Calculated properties

alpha-quartz SiO2 in P3221, #154, Ge substitutional on Si paired with the Cu interstitial, charge +1, atom: O with 1 Si at 1.66 Å, 1 Ge at 1.79 Å and 1 Cu at 1.92 Å, 1.8 Å from the defect; PBEsol ΔSCF on r²SCAN geometries (remark: such values missed their lab check); O 1s core-electron binding energy shift (ΔCEBE) relative to the pristine lattice 1.55 eV
In-Ga-Zn oxide (amorphous, 1:4:1 metal atomic ratio), O atom (neighbours Ga at 1.82 Å (which has 4 O), Ga at 1.87 Å (5 O), Ga at 2.03 Å (5 O); 2.81 Å from the defect) at an O vacancy (charge 0; the missing O was bonded to 1 In and 2 Ga; nearest metals Ga at 1.8 Å, In at 1.8 Å, Ga at 2.6 Å, Ga at 3.3 Å and Ga at 3.3 Å); HSE06 ΔSCF on r²SCAN geometries (remark: not checked against measurements; a learned potential made the glass); EB(O 1s) − ⟨EB(O 1s, defect-free film)⟩ -0.29 eV
amorphous oxide of In and Ga in the atomic ratio 1:2, O atom (of a hydroxyl; neighbours In at 2.14 Å (which has 5 O), In at 2.30 Å (5 O), Ga at 2.34 Å (6 O); H at 0.998 Å; 1.0 Å from the defect) at interstitial H (charge -1; as a hydroxyl; nearest metals In at 2.5 Å, In at 2.5 Å, In at 2.5 Å, Ga at 2.9 Å and Ga at 3.1 Å); LAK ΔSCF on r²SCAN geometries (remark: a learned potential made the glass; metals trap two of the electrons, and in HSE06 such forms are almost never as stable as charge +1; includes a lasting rearrangement of the glass; without the cell's charged background, about 0.2 eV higher per unit of positive charge); EB(O 1s) − ⟨EB(O 1s, defect-free film)⟩ 0.86 eV
a-SiO2 on a-InGaZnO4 (model 2), O atom (bonded to 1 H at 0.97 Å, 2 In at 2.14 to 2.20 Å and 1 Zn at 2.21 Å; bonded to the added H; 0.6 Å into the amorphous InGaZnO4 from the interface) at a Ga vacancy with added H (charge -2; 1.1 Å into the amorphous InGaZnO4 from the interface) in a stack; PBEsol ΔSCF on HSE06 geometries (remark: atoms' shifts narrowly missed their lab check; one small model of the interface; includes a wider rearrangement of the stack; atoms move off their sites); O 1s XPS peak shift toward higher binding energy from the average position inside the amorphous InGaZnO4 before the defect is introduced 0.84 eV; O 1s ΔBE (initial-state part, ref. mean BE inside a-InGaZnO4 without the defect) 0.02 eV; O 1s final-state shift, referenced to the mean peak position in the interior of the pristine amorphous InGaZnO4 0.82 eV
amorphous oxide of In and Ga in the atomic ratio 1:5, O atom (neighbours Ga at 1.84 Å (which has 4 O), Ga at 1.89 Å (4 O), Ga at 2.24 Å (5 O); 3.41 Å from the defect) at an O vacancy holding one H (charge +1; as H on metal; the missing O was bonded to 3 Ga; nearest metals Ga at 1.8 Å, Ga at 2.0 Å, Ga at 2.1 Å, Ga at 3.1 Å and Ga at 3.6 Å); LAK ΔSCF on r²SCAN geometries (remark: not checked against measurements; a learned potential made the glass; without the cell's charged background, about 0.2 eV higher per unit of positive charge); EB(O 1s) − ⟨EB(O 1s, defect-free film)⟩ 0.18 eV
ordered Hf0.5Zr0.5O2 in Pc, #7, N substitutional on O paired with a Ta substitutional on Hf, polar orthorhombic phase, Hf and Zr in alternate (001) planes, charge -2, on the O site with 2 Hf at 2.13 to 2.25 Å and 2 Zr at 2.13 to 2.26 Å, atom: O with 1 Hf at 2.04 Å, 1 Ta at 2.12 Å, 2 Zr at 2.16 to 2.62 Å, 2 O at 2.49 to 2.56 Å and 1 N at 2.63 Å, 2.1 Å from the defect; PBEsol ΔSCF on r²SCAN geometries (remark: such values missed their lab check); oxygen 1s core-electron binding energy minus its value at the same site in the defect-free lattice -0.11 eV; O 1s core-level binding energy shift relative to the average over O sites in the perfect crystal -0.34 eV
pristine copper (111) substrate, O atom (bonded to C and Al, and to Cu of the surface; one of 2 alike) of intact adsorbed Al(OMe)3, coverage 1.14 per nm²; PBEsol ΔSCF on r²SCAN+rVV10 geometries (remark: not checked against measurements); core-level O 1s binding-energy shift (relative to O bonded to C and Al in gaseous Al(OMe)3, after adding the adsorbate-free surface's work function) -1.56 eV
bare amorphous Al2O3, O atom (bonded to H and C, and to Al of the surface) of intact adsorbed MeOH, coverage 0.90 per nm²; HSE06 ΔSCF on r²SCAN+rVV10 geometries (remark: not checked against measurements; one small patch, and a learned potential made the glass; at best metastable, as a reacted form is lower); O 1s core-level shift relative to O bonded to H and C in gas-phase methanol 1.94 eV
SiO2 on (001)-oriented Si0.5Ge0.5 strained to match the silicon lattice, O atom (bonded to 2 Si at 1.62 to 1.65 Å with an angle of 132°; 3.1 Å from the defect's centre; 1.5 Å into the amorphous SiO2 from the interface) at a Si dangling bond (backed by two Si and one Ge, a centre of the Pb family) (charge 0; spin moment 1 μB; 0.9 Å into the Si0.5Ge0.5 from the interface) in a stack; r²SCAN ΔSCF on HSE06 geometries (remark: atoms' shifts narrowly missed their lab check; one small model of the interface; the alloy is an ordered stand-in; the mean of any spin-split line); O 1s XPS peak shift toward higher binding energy from the average position inside the amorphous SiO2 before the defect is introduced -0.92 eV
amorphous oxide of Ga and Zn in the atomic ratio 5:1, O atom (neighbours Ga at 1.93 Å (which has 5 O), Ga at 1.94 Å (4 O), Ga at 1.97 Å (3 O), Zn at 2.25 Å (6 O); 2.79 Å from the defect) at an O vacancy holding one H (charge -1; as H on metal; the missing O was bonded to 3 Ga; nearest metals Ga at 1.6 Å, Ga at 1.7 Å, Ga at 2.1 Å, Ga at 3.2 Å and Ga at 3.6 Å); LAK ΔSCF on r²SCAN geometries (remark: not checked against measurements; a learned potential made the glass; metals trap two of the electrons; without the cell's charged background, about 0.2 eV higher per unit of positive charge); EB(O 1s) − ⟨EB(O 1s, defect-free film)⟩ 0.20 eV
clean (0001) surface of hexagonal La2O3, O atom (bonded to Mo, and to La of the surface; one of 2 alike) of intact adsorbed MoO2Cl2, coverage 0.83 per nm²; r²SCAN ΔSCF on r²SCAN+rVV10 geometries (remark: its lab check passed, but had no case like this; the substrate's O line converged slowly; a little less sure, as it converged slowly); oxygen 1s core-electron binding energy shift (ΔCEBE) from the same level in the substrate 2.29 eV; final-state contribution to the O 1s core-level shift relative to the substrate peak 0.10 eV
amorphous In-Ga oxide (In:Ga = 1:1), O atom (neighbours Ga at 1.88 Å (which has 4 O), Ga at 1.98 Å (5 O), In at 2.20 Å (5 O), In at 2.61 Å (5 O); 2.25 Å from the defect) at an O vacancy (charge 0; the missing O was bonded to 3 In and 1 Ga; nearest metals In at 1.7 Å, In at 2.0 Å, In at 2.4 Å, Ga at 2.4 Å and Ga at 3.4 Å); HSE06 ΔSCF on r²SCAN geometries (remark: not checked against measurements; a learned potential made the glass); EB(O 1s) − ⟨EB(O 1s, defect-free film)⟩ -0.13 eV
amorphous In-Ga oxide (In:Ga = 3:1), random atom, defect-free; HSE06 ΔSCF on r²SCAN geometries (remark: not checked against measurements; a learned potential made the glass); avg. ΔBE(O 1s) (64 sites, vs. mean O BE of the defect-free film) 0.11 eV; minimum ΔEB(O 1s) over 64 sites, referenced to the mean for O in the defect-free film -0.75 eV; O 1s core-level shift (CLS) from the mean O 1s BE of the defect-free film, maximum across 64 sites 1.01 eV; 1σ of the O 1s CLS (N = 64 sites) 0.38 eV; relative O 1s binding energy (O mean in the defect-free film set to zero), mean across the 12 sites with 2 In + 1 Ga coordination 0.16 eV; relative O 1s binding energy (O mean in the defect-free film set to zero), mean across the 6 sites with 2 In + 2 Ga coordination 0.33 eV
In-Ga-Zn oxide (amorphous, 1:1:2 metal atomic ratio), O atom (of a hydroxyl; neighbours Ga at 1.85 Å (which has 4 O), Zn at 2.20 Å (4 O), In at 2.22 Å (5 O); H at 1.015 Å; 1.01 Å from the defect) at interstitial H (charge +1; as a hydroxyl; nearest metals Ga at 2.5 Å, In at 2.7 Å, Zn at 2.7 Å, Zn at 2.7 Å and Zn at 2.9 Å); r²SCAN ΔSCF (remark: a learned potential made the glass; without the cell's charged background, about 0.2 eV higher per unit of positive charge); EB(O 1s) − ⟨EB(O 1s, defect-free film)⟩ 1.49 eV
monoclinic ZrO2, Ta substitutional on Zr paired with an Y substitutional on Zr, charge 0, atom: O with 1 Ta at 1.91 Å, 1 Zr at 2.19 Å and 1 Y at 2.23 Å, 1.9 Å from the defect; r²SCAN ΔSCF (remark: such values missed their lab check); oxygen 1s core-electron binding energy minus its value at the same site in the defect-free lattice 0.12 eV; O 1s core-level binding energy shift relative to the average over O sites in the perfect crystal -0.10 eV; initial-state O 1s binding-energy shift with respect to the corresponding site in the pristine crystal 0.12 eV; screening contribution to the O 1s binding-energy shift with respect to the corresponding site in the pristine crystal 0.00 eV
HfO2-on-SiO2 dielectric stack on the (110) surface of silicon, O atom (bonded to 1 Si at 1.63 Å and 2 Hf at 2.10 to 2.40 Å; 2.3 Å from the defect's centre; 0.3 Å into the amorphous HfO2 from the SiO2/HfO2 interface nearest the channel's upper face) at an O vacancy (charge 0; 0.9 Å into the amorphous HfO2 from the SiO2/HfO2 interface nearest the channel's upper face) in a stack; r²SCAN ΔSCF on HSE06 geometries (remark: atoms' shifts narrowly missed their lab check; one small model of the interface); ΔBE (O 1s, same atom, with defect minus without) 0.35 eV
Al2O3 on 4H-SiC(0001), O atom (bonded to 3 Al at 1.80 to 1.87 Å; 2.6 Å from the defect's centre; 2.8 Å into the amorphous Al2O3 from the interface at the Si face (0001) of 4H-SiC) at interstitial H (charge -1; 2.8 Å into the amorphous Al2O3 from the interface at the Si face (0001) of 4H-SiC) in a stack; HSE06 ΔSCF (remark: atoms' shifts narrowly missed their lab check; one small model of the interface; includes a wider rearrangement of the stack; atoms move off their sites); O 1s XPS peak shift toward higher binding energy from the average position inside the amorphous Al2O3 before the defect is introduced -1.57 eV
wurtzite GaN, O substitutional on N paired with a Sc substitutional on Ga, charge +1, atom: O with 3 Ga at 2.01 to 2.03 Å and 1 Sc at 2.08 Å, part of the defect; r²SCAN ΔSCF (remark: such values missed their lab check); ΔEB(O 1s) relative to O_N (q = +1) -0.08 eV; initial-state O 1s binding-energy shift with respect to the O_N defect with charge +1 -0.21 eV; final-state contribution to the O 1s core-level shift relative to O on the N site in charge state +1 0.13 eV
In-Ga-Zn oxide (amorphous, 2:1:3 metal atomic ratio), O atom (of a hydroxyl; neighbours Ga at 1.89 Å (which has 5 O), Zn at 1.95 Å (4 O); H at 0.985 Å; 0.99 Å from the defect) at interstitial H (charge -1; as a hydroxyl; nearest metals Zn at 2.4 Å, Zn at 2.5 Å, Ga at 2.5 Å, In at 2.8 Å and Ga at 3.0 Å); r²SCAN ΔSCF (remark: a learned potential made the glass; metals trap two of the electrons, and in HSE06 such forms are almost never as stable as charge +1; includes a lasting rearrangement of the glass; without the cell's charged background, about 0.2 eV higher per unit of positive charge); EB(O 1s) − ⟨EB(O 1s, defect-free film)⟩ 0.96 eV
HfO2/GaN(0001), O atom (bonded to 1 N at 1.48 Å and 2 Hf at 2.35 to 2.40 Å; 1.5 Å from the defect's centre; 0.4 Å into the amorphous HfO2 from the interface at the N face (000-1) of GaN) at an N dangling bond (backed by three Ga) (charge +1; 0.9 Å into the GaN from the interface at the N face (000-1) of GaN) in a stack; HSE06 ΔSCF (remark: atoms' shifts narrowly missed their lab check; one small model of the interface; the defect has rebonded away from its first site); ΔBE (O 1s, same atom, with defect minus without) 1.61 eV
amorphous In-Ga-Zn oxide (In:Ga:Zn = 3:2:1), O atom (of a hydroxyl; neighbours Ga at 1.93 Å (which has 4 O), In at 2.33 Å (6 O), In at 2.60 Å (6 O); H at 0.973 Å; 0.97 Å from the defect) at interstitial H (charge +1; as a hydroxyl; nearest metals Ga at 2.4 Å, Zn at 2.7 Å, In at 2.7 Å, Ga at 2.8 Å and In at 3.2 Å); HSE06 ΔSCF on r²SCAN geometries (remark: a learned potential made the glass; without the cell's charged background, about 0.2 eV higher per unit of positive charge); EB(O 1s) − ⟨EB(O 1s, defect-free film)⟩ 2.22 eV
orthorhombic-phase (100) Hf0.5Zr0.5O2 on top of a-SiO2, O atom (bonded to 2 Hf at 2.07 to 2.39 Å and 2 Zr at 2.21 to 2.26 Å; 2.3 Å from the defect's centre; 5.4 Å into the orthorhombic Hf0.5Zr0.5O2 from the interface) at an O vacancy (charge +2; 4.5 Å into the orthorhombic Hf0.5Zr0.5O2 from the interface) in a stack; HSE06 ΔSCF (remark: atoms' shifts narrowly missed their lab check; one small model of the interface; the alloy is an ordered stand-in); O 1s BE shift with respect to the mean line of pristine o-Hf0.5Zr0.5O2 0.66 eV
SiO2 on Si(001) (model 2), O atom (bonded to 2 Si at 1.64 to 1.65 Å with an angle of 163°; 3.8 Å from the defect's centre; 2.4 Å into the amorphous SiO2 from the other interface) at interstitial H (charge +1; 5.4 Å into the amorphous SiO2 from the interface) in a stack; PBEsol ΔSCF on HSE06 geometries (remark: atoms' shifts narrowly missed their lab check; one small model of the interface); O 1s XPS peak shift toward higher binding energy from the average position inside the amorphous SiO2 before the defect is introduced 0.70 eV; O 1s ΔBE (initial-state part, ref. mean BE inside a-SiO2 without the defect) 1.05 eV; O 1s final-state shift, referenced to the mean peak position in the interior of the pristine amorphous SiO2 -0.35 eV
gaseous propionic acid (EtCOOH), O atom (bonded to H and C), isolated molecule; CCSD(T) with a fixed core hole on r²SCAN+rVV10 geometries; ΔEB(O 1s) relative to O bound to 2 H in H2O(g) 0.21 eV